Simulation summary

r2SCAN+rVV10 with independent particles and HSE06's gap, where absorption reaches 1 per μm gives monoclinic TeBr2Cl2 [P2/c, monoclinic] (remark: by direct transitions alone, 0.03 eV above the indirect gap) a photon energy at which absorption reaches 1 per μm of 3.14 eV. PBE gives hexagonal LiSrGa [P-6m2, hexagonal] a volume of 27.5 Å³ per atom. r2SCAN+rVV10 gives trigonal K3Nb3O6(BO3)2 [P31m, trigonal] a magnetic moment of 0.00 μB per atom. r2SCAN+rVV10 gives monoclinic SnPO3F3 [P2/c, monoclinic] a magnetic moment of 0.00 μB per atom.